DFT-r2SCAN gives Zn6NbSc in P4/mmm an elastic constant C11 of 154 GPa, an elastic constant C12 of 74.0 GPa, an elastic constant C13 of 87.9 GPa, an elastic constant C33 of 144 GPa, an elastic constant C44 of 81.0 GPa and an elastic constant C66 of 82.4 GPa.
DFT-r2SCAN predicts that Pt2Mg2Ca in I4/mmm has a reflectance at a wavelength of 450 nm of 53 %, a reflectance at a wavelength of 550 nm of 51 %, a reflectance at a wavelength of 633 nm of 46 % and a reflectance at a wavelength of 650 nm of 47 %.
DFT-HSE06 predicts that CrNa6P4 in P6_3mc has a calculated direct gap Eg^dir of 1.15 eV and a calculated band gap in the presence of spin-orbit coupling of 1.08 eV.
DFT-r2SCAN gives PtIrYGe2 in P4/nmm a volume-normalised absorption cross-section of a small spherical particle in water over 400–700 nm of 17 μm²/μm³ and a volume-normalised absorption cross-section of a small spherical particle in water over 700–1350 nm of 5.9 μm²/μm³.
DFT-r2SCAN predicts that Au5GaBi in P4/mmm has a L* value of 87, an a* of 1, a CIELAB b* of 6 and a metric chroma C*ab of 6.
DFT-r2SCAN predicts that Sr2Pt4In3Bi in P-4m2 has a size of the Bi NMR quadrupolar coupling CQ of 211 MHz and a highest zero-field quadrupole resonance frequency of the Bi nuclei of 35.2 MHz.
DFT-HSE06 gives CdHgS2 in I-42d a calculated direct gap Eg^dir of 1.25 eV, a calculated band gap in the presence of spin-orbit coupling of 1.24 eV and a calculated SOC-corrected minimum direct gap of 1.24 eV.
r2SCAN+rVV10 gives HgY2S4 in Fd-3m an electric field gradient Vzz at Y of -0.111 ×10²¹ V/m², an asymmetry parameter of the electric field gradient at Y of 0.00, an electric field gradient Vzz at Hg of 0.00 ×10²¹ V/m², an electric field gradient Vzz at S of 8.34 ×10²¹ V/m², an asymmetry parameter of the electric field gradient at S of 0.00 and a size of the S NMR quadrupolar coupling CQ of 14.0 MHz.
DFT-r2SCAN predicts that RbTlH2F4 in I422 has a n(Rb 4p) per atom summed over filled states of 6.0, an occupied Rb 4p band centre relative to the VBM of -8.27 eV, a n(Tl 6s) per atom summed over filled states of 1.9, an occupied Tl 6s band centre relative to the VBM of -2.17 eV, a n(Tl 6p) per atom summed over filled states of 0.4 and an occupied Tl 6p band centre relative to the VBM of -3.30 eV.
DFT-r2SCAN gives thorium titanate (ThTi2O6) in C2/c a G of 73.3 GPa, a modulus of elasticity of 193 GPa, a Poisson's ratio (μ) of 0.32, a crystallographic density Dx of 6.43 g/cm^3, an inverse volume compressibility of 168 GPa and an elastic anisotropy index Aᵁ of 0.50. Experiment gives ThTi2O6 (C2/c) a density of 6.462 g/cm³ (α, synthetic, flux method, X-ray diffraction).
DFT-r2SCAN gives Ti2AgAl3 in R-3m an elastic constant C11 of 225 GPa, an elastic constant C12 of 61.6 GPa, an elastic constant C13 of 64.8 GPa, an elastic constant C33 of 255 GPa, an elastic constant C44 of 78.6 GPa and an elastic constant C14 of -5.6 GPa.
DFT-r2SCAN predicts that Al3ZnPt2 in Pmc2_1 has a calculated band gap of 0.00 eV.
r2SCAN+rVV10 gives HgIn4Te3 in Pmn21 a G of 7.5 GPa, a modulus of elasticity of 20.8 GPa, a Poisson's ratio (μ) of 0.39, a crystallographic density Dx of 5.81 g/cm^3, an inverse volume compressibility of 30.5 GPa and an elastic anisotropy index Aᵁ of 0.14.
r2SCAN+U shifted to the HSE06 gap predicts that MnBF5 in C2/c has a refractive index extrapolated to infinite wavelength of 1.38, a high-frequency relative permittivity of 1.90, a real part of the complex refractive index at 589 nm of 1.38, a long-wavelength Δn of 0.025, a birefringence at 589 nm of 0.026 and an Abbe number Vd of 99.
DFT-r2SCAN predicts that Cu3CrS4 in I-42m has a NN Cr–S separation of 2.20 angstrom and a NN Cu–S separation of 2.27 angstrom.
r2SCAN shifted to the HSE06 gap gives distrontium magnesium disilicate (Sr2MgSi2O7) in P2_1/c a refractive index nearly perpendicular to (100) at a wavelength of 589 nm of 1.65, an index of refraction for b-polarized light (589 nm) of 1.65 and an index of refraction at 589 nm for light polarized 6° from the c-axis of 1.66.